Eu₂GeRuO₈ in #1 was studied in r2SCAN shifted to the HSE06 gap, where its long-wavelength limit of the optical refractive index n∞ equals 2.40, its optical dielectric constant equals 5.78, its n(589 nm) equals 2.87, its birefringence Δn at long wavelengths equals 0.201, its Δn(589 nm) equals 0.416 and its direct absorption onset at α = 1 μm⁻¹ equals 2.38 eV.
ThRhGeH in #129 was studied in HSE06 hybrid DFT, where its computed electronic band gap Eg with SOC included equals 0.00 eV.
Within r2SCAN meta-GGA, Ti₃CuN in #63 is found to have a single-crystal elastic constant C44 of 90.6 GPa, a single-crystal elastic constant C55 of 96.5 GPa and a single-crystal elastic constant C66 of 86.6 GPa.
Tl₃PuBr₂Cl₆ in #12 was studied in r2SCAN+rVV10, where its dNN(Pu–Cl) equals 2.63 Å, its dNN(Tl–Br) equals 2.71 Å and its dNN(Tl–Cl) equals 2.89 Å.
Within r2SCAN+rVV10, Al₂Se₅ in #12 is found to have a ∂Eg/∂p of 2.7 meV/GPa, a computed band gap volume deformation potential of -0.05 eV, a computed direct-gap volume deformation potential aV of -0.33 eV and a bulk modulus of 19.6 GPa.
CaMgIn in #194 was studied in r2SCAN meta-GGA, where its hyperbolic window width equals 0.00 eV and its average imaginary part of the interband relative permittivity (800–2500 nm) equals 23.
Within r2SCAN shifted to the HSE06 gap, vysotskite (PdS) in P42/m is found to have a long-wavelength limit of the optical refractive index n∞ of 3.89, an optical dielectric constant of 15.1, a n(589 nm) of 4.88, a birefringence Δn at long wavelengths of 0.231, a Δn(589 nm) of 0.793 and a direct absorption onset at α = 1 μm⁻¹ of 1.07 eV.
Within r2SCAN+rVV10, Rb₃Ca₂US₆ in #12 is found to have a computed energy gap of 1.48 eV.
Within r2SCAN meta-GGA, Y₂MnCuC in #123 is found to have a reflectance trough wavelength of 620 nm and a reflectivity at the dip wavelength of 40 %.
La₆RuRh₂Pd in #146 was studied in r2SCAN meta-GGA, where its imaginary part of the interband dielectric function at 3 eV equals 16 and its imaginary part of the interband dielectric function at 5 eV equals 6.3.
ordered W₀.₇₅Mo₀.₂₅Se₀.₅S₁.₅ in #156 was studied in r2SCAN+rVV10, where its Pugh ratio (K/G) equals 1.40, its longitudinal sound velocity vL equals 3.91 km s⁻¹, its transverse sound velocity equals 2.37 km s⁻¹, its mean sound velocity vm equals 2.62 km s⁻¹, its ΘD equals 293 K and its amorphous limit of the lattice thermal conductivity equals 0.68 W/mK.
Within r2SCAN meta-GGA, Ni₂Ir in #12 is found to have a shear modulus G of 103 GPa, a Young modulus of 271 GPa, a transverse contraction ratio of 0.32, a mass per unit volume of 14.3 g/cm3, a bulk modulus of 245 GPa and a universal anisotropy index (5G_V/GR + KV/KR − 6) of 0.33.